Computed values

LiCuO2 (C2/m) (temperature: 300) was studied in r²SCAN+U, where its lattice thermal conductivity in its best direction at 300 K by the Boltzmann equation in r2SCAN+U equals 34.56 W/(m K), its mean lattice thermal conductivity with one isotope of each element at 300 K by the Boltzmann equation in r2SCAN+U equals 16.22 W/(m K), its share of the heat-carrying phonons' scattering that is by four-phonon collisions at 300 K by the Boltzmann equation in r2SCAN+U equals 15.8 %, its free path beyond which half of the heat is carried at 300 K by the Boltzmann equation in r2SCAN+U equals 16.9 nm, its lattice thermal conductivity along a at 300 K by the Boltzmann equation in r2SCAN+U equals 6.22 W/(m K) and its lattice thermal conductivity along b at 300 K by the Boltzmann equation in r2SCAN+U equals 34.56 W/(m K). tetragonal Hg3CuO4 (No. 81) (temperature: 300) was studied in r²SCAN+U (remark: without scattering by spins), where its lattice thermal conductivity in its best direction at 300 K by the Boltzmann equation in r2SCAN+U equals 2.10 W/(m K), its mean lattice thermal conductivity with one isotope of each element at 300 K by the Boltzmann equation in r2SCAN+U equals 1.64 W/(m K), its lattice thermal conductivity along a at 300 K by the Boltzmann equation in r2SCAN+U equals 2.10 W/(m K), its lattice thermal conductivity along b at 300 K by the Boltzmann equation in r2SCAN+U equals 2.10 W/(m K) and its lattice thermal conductivity along c at 300 K by the Boltzmann equation in r2SCAN+U equals 0.69 W/(m K). orthorhombic CuCsO2 (No. 63) (temperature: 300) was studied in r²SCAN+U, where its lattice thermal conductivity in its best direction at 300 K by the Boltzmann equation in r2SCAN+U equals 11.67 W/(m K), its mean lattice thermal conductivity with one isotope of each element at 300 K by the Boltzmann equation in r2SCAN+U equals 4.76 W/(m K), its share of the heat-carrying phonons' scattering that is by four-phonon collisions at 300 K by the Boltzmann equation in r2SCAN+U equals 17.6 %, its free path beyond which half of the heat is carried at 300 K by the Boltzmann equation in r2SCAN+U equals 8.6 nm, its lattice thermal conductivity along a at 300 K by the Boltzmann equation in r2SCAN+U equals 1.13 W/(m K) and its lattice thermal conductivity along b at 300 K by the Boltzmann equation in r2SCAN+U equals 1.20 W/(m K). trigonal MnNi2Cl6 (No. 164) (temperature: 300) was studied in r²SCAN+U+rVV10 (remark: without scattering by spins), where its lattice thermal conductivity in its best direction at 300 K by the Boltzmann equation in r2SCAN+U equals 9.86 W/(m K), its mean lattice thermal conductivity with one isotope of each element at 300 K by the Boltzmann equation in r2SCAN+U equals 6.97 W/(m K), its lattice thermal conductivity along a at 300 K by the Boltzmann equation in r2SCAN+U equals 9.86 W/(m K), its lattice thermal conductivity along b at 300 K by the Boltzmann equation in r2SCAN+U equals 9.86 W/(m K) and its lattice thermal conductivity along c at 300 K by the Boltzmann equation in r2SCAN+U equals 0.79 W/(m K). infinite-layer FeSrO2 (temperature: 300) was studied in r²SCAN+U (remark: without scattering by spins), where its lattice thermal conductivity in its best direction at 300 K by the Boltzmann equation in r2SCAN+U equals 8.78 W/(m K), its mean lattice thermal conductivity with one isotope of each element at 300 K by the Boltzmann equation in r2SCAN+U equals 7.50 W/(m K), its lattice thermal conductivity along a at 300 K by the Boltzmann equation in r2SCAN+U equals 8.78 W/(m K), its lattice thermal conductivity along b at 300 K by the Boltzmann equation in r2SCAN+U equals 8.78 W/(m K) and its lattice thermal conductivity along c at 300 K by the Boltzmann equation in r2SCAN+U equals 4.87 W/(m K). tetragonal CuCsO (No. 142) (temperature: 300) was studied in r²SCAN+U, where its lattice thermal conductivity in its best direction at 300 K by the Boltzmann equation in r2SCAN+U equals 0.61 W/(m K), its mean lattice thermal conductivity with one isotope of each element at 300 K by the Boltzmann equation in r2SCAN+U equals 0.49 W/(m K), its share of the heat-carrying phonons' scattering that is by four-phonon collisions at 300 K by the Boltzmann equation in r2SCAN+U equals 26.1 %, its free path beyond which half of the heat is carried at 300 K by the Boltzmann equation in r2SCAN+U equals 6.5 nm, its lattice thermal conductivity along a at 300 K by the Boltzmann equation in r2SCAN+U equals 0.43 W/(m K) and its lattice thermal conductivity along b at 300 K by the Boltzmann equation in r2SCAN+U equals 0.43 W/(m K). Within r²SCAN+U, InMoO3 (R3c) (temperature: 300) (remark: without scattering by spins) is found to have a lattice thermal conductivity in its best direction at 300 K by the Boltzmann equation in r2SCAN+U of 18.98 W/(m K), a mean lattice thermal conductivity with one isotope of each element at 300 K by the Boltzmann equation in r2SCAN+U of 19.28 W/(m K), a lattice thermal conductivity along a at 300 K by the Boltzmann equation in r2SCAN+U of 18.98 W/(m K), a lattice thermal conductivity along b at 300 K by the Boltzmann equation in r2SCAN+U of 18.98 W/(m K) and a lattice thermal conductivity along c at 300 K by the Boltzmann equation in r2SCAN+U of 18.95 W/(m K). Within r²SCAN+U, rhombohedral VMg4O5 (No. 166) (temperature: 300) (remark: without scattering by spins) is found to have a lattice thermal conductivity in its best direction at 300 K by the Boltzmann equation in r2SCAN+U of 31.24 W/(m K), a mean lattice thermal conductivity with one isotope of each element at 300 K by the Boltzmann equation in r2SCAN+U of 29.87 W/(m K), a lattice thermal conductivity along a at 300 K by the Boltzmann equation in r2SCAN+U of 31.24 W/(m K), a lattice thermal conductivity along b at 300 K by the Boltzmann equation in r2SCAN+U of 31.24 W/(m K) and a lattice thermal conductivity along c at 300 K by the Boltzmann equation in r2SCAN+U of 19.59 W/(m K). trigonal CoNi2CsO6 (No. 162) (temperature: 300) was studied in r²SCAN+U, where its lattice thermal conductivity in its best direction at 300 K by the Boltzmann equation in r2SCAN+U equals 68.31 W/(m K), its mean lattice thermal conductivity with one isotope of each element at 300 K by the Boltzmann equation in r2SCAN+U equals 51.66 W/(m K), its share of the heat-carrying phonons' scattering that is by four-phonon collisions at 300 K by the Boltzmann equation in r2SCAN+U equals 7.9 %, its free path beyond which half of the heat is carried at 300 K by the Boltzmann equation in r2SCAN+U equals 61.2 nm, its lattice thermal conductivity along a at 300 K by the Boltzmann equation in r2SCAN+U equals 68.31 W/(m K) and its lattice thermal conductivity along b at 300 K by the Boltzmann equation in r2SCAN+U equals 68.31 W/(m K). Within r²SCAN+U, rhombohedral CoAlB2O6 (No. 148) (temperature: 300, grain: 20) is found to have a lattice thermal conductivity in its best direction at 300 K by the Boltzmann equation in r2SCAN+U of 50.86 W/(m K), a mean lattice thermal conductivity with one isotope of each element at 300 K by the Boltzmann equation in r2SCAN+U of 48.05 W/(m K), a share of the heat-carrying phonons' scattering that is by four-phonon collisions at 300 K by the Boltzmann equation in r2SCAN+U of 2.0 %, a free path beyond which half of the heat is carried at 300 K by the Boltzmann equation in r2SCAN+U of 65.8 nm, a lattice thermal conductivity along a at 300 K by the Boltzmann equation in r2SCAN+U of 50.86 W/(m K) and a lattice thermal conductivity along b at 300 K by the Boltzmann equation in r2SCAN+U of 50.86 W/(m K). Within r²SCAN+U, Mn4B6O13 (I-43m) (temperature: 300) (remark: without scattering by spins) is found to have a lattice thermal conductivity in its best direction at 300 K by the Boltzmann equation in r2SCAN+U of 17.37 W/(m K), a mean lattice thermal conductivity with one isotope of each element at 300 K by the Boltzmann equation in r2SCAN+U of 17.48 W/(m K), a lattice thermal conductivity along a at 300 K by the Boltzmann equation in r2SCAN+U of 17.37 W/(m K), a lattice thermal conductivity along b at 300 K by the Boltzmann equation in r2SCAN+U of 17.37 W/(m K) and a lattice thermal conductivity along c at 300 K by the Boltzmann equation in r2SCAN+U of 17.37 W/(m K). tetragonal MoO2F (No. 87) (temperature: 300) was studied in r²SCAN+U (remark: without scattering by spins), where its lattice thermal conductivity in its best direction at 300 K by the Boltzmann equation in r2SCAN+U equals 5.86 W/(m K), its mean lattice thermal conductivity with one isotope of each element at 300 K by the Boltzmann equation in r2SCAN+U equals 3.73 W/(m K), its lattice thermal conductivity along a at 300 K by the Boltzmann equation in r2SCAN+U equals 2.62 W/(m K), its lattice thermal conductivity along b at 300 K by the Boltzmann equation in r2SCAN+U equals 2.62 W/(m K) and its lattice thermal conductivity along c at 300 K by the Boltzmann equation in r2SCAN+U equals 5.86 W/(m K). Within r²SCAN+U, trigonal V6AuAgBa10O24 (No. 147) (temperature: 300) is found to have a lattice thermal conductivity in its best direction at 300 K by the Boltzmann equation in r2SCAN+U of 0.79 W/(m K), a mean lattice thermal conductivity with one isotope of each element at 300 K by the Boltzmann equation in r2SCAN+U of 0.67 W/(m K), a share of the heat-carrying phonons' scattering that is by four-phonon collisions at 300 K by the Boltzmann equation in r2SCAN+U of 13.8 %, a free path beyond which half of the heat is carried at 300 K by the Boltzmann equation in r2SCAN+U of 12.4 nm, a lattice thermal conductivity along a at 300 K by the Boltzmann equation in r2SCAN+U of 0.61 W/(m K) and a lattice thermal conductivity along b at 300 K by the Boltzmann equation in r2SCAN+U of 0.61 W/(m K). Within r²SCAN+U, Mg3VO4 (Pm-3m) (temperature: 300) (remark: without scattering by spins) is found to have a lattice thermal conductivity in its best direction at 300 K by the Boltzmann equation in r2SCAN+U of 44.57 W/(m K), a mean lattice thermal conductivity with one isotope of each element at 300 K by the Boltzmann equation in r2SCAN+U of 46.84 W/(m K), a lattice thermal conductivity along a at 300 K by the Boltzmann equation in r2SCAN+U of 44.57 W/(m K), a lattice thermal conductivity along b at 300 K by the Boltzmann equation in r2SCAN+U of 44.57 W/(m K) and a lattice thermal conductivity along c at 300 K by the Boltzmann equation in r2SCAN+U of 44.57 W/(m K). Within r²SCAN+U, rhombohedral NiMg3Si2O8 (No. 166) (temperature: 300) (remark: without scattering by spins) is found to have a lattice thermal conductivity in its best direction at 300 K by the Boltzmann equation in r2SCAN+U of 25.41 W/(m K), a mean lattice thermal conductivity with one isotope of each element at 300 K by the Boltzmann equation in r2SCAN+U of 26.25 W/(m K), a lattice thermal conductivity along a at 300 K by the Boltzmann equation in r2SCAN+U of 25.41 W/(m K), a lattice thermal conductivity along b at 300 K by the Boltzmann equation in r2SCAN+U of 25.41 W/(m K) and a lattice thermal conductivity along c at 300 K by the Boltzmann equation in r2SCAN+U of 25.34 W/(m K). hexagonal AuCo2CuO4 (No. 187) (temperature: 300) was studied in r²SCAN+U, where its lattice thermal conductivity in its best direction at 300 K by the Boltzmann equation in r2SCAN+U equals 81.02 W/(m K), its mean lattice thermal conductivity with one isotope of each element at 300 K by the Boltzmann equation in r2SCAN+U equals 66.51 W/(m K), its share of the heat-carrying phonons' scattering that is by four-phonon collisions at 300 K by the Boltzmann equation in r2SCAN+U equals 7.4 %, its free path beyond which half of the heat is carried at 300 K by the Boltzmann equation in r2SCAN+U equals 83.6 nm, its lattice thermal conductivity along a at 300 K by the Boltzmann equation in r2SCAN+U equals 81.02 W/(m K) and its lattice thermal conductivity along b at 300 K by the Boltzmann equation in r2SCAN+U equals 81.02 W/(m K).